Simulation summary

Calculations on the band of the antisymmetric N-C stretch of CH2 bonded to C and N (mixed with the rock of CH3 bonded to C; 3 modes per cell) at the reacting site after the step O-H* + Hf(NEt2)4 → O-Hf(NEt2)3* + HNEt2 on α-cristobalite SiO2(101) with 4.9 single silanols per nm² (1.6 nm² cell) with PBEsol (remark: not checked against measurements; the product may have lower forms; rough, from few k-points) yield an in-plane IR intensity per cell (x + y) of 100 km/mol.

With r2SCAN, we obtain for a chromium-for-silicon substitution (Cr_Si) in sinoite (Si₂N₂O) (net magnetization 3 μB (q = -1), 4 μB (q = -2)) (remark: such values missed their lab check) an E_rel (q = -1, from the q = -2 geometry) of 0.98 eV, a Huang–Rhys factor in charge state -1, starting from the geometry of charge state -2 of 18, an effective vibrational energy ħΩ of the charge -1 state along the -1/-2 configuration coordinate of 47 meV, an E_rel (q = -2, from the q = -1 geometry) of 0.89 eV, a Huang–Rhys factor in charge state -2, starting from the geometry of charge state -1 of 17 and an effective vibrational energy ħΩ of the charge -2 state along the -1/-2 configuration coordinate of 42 meV.